First-principles data

HgZnSTe [P3m1] was studied in DFT-LDA, where its volume equals 26 Å³ per atom.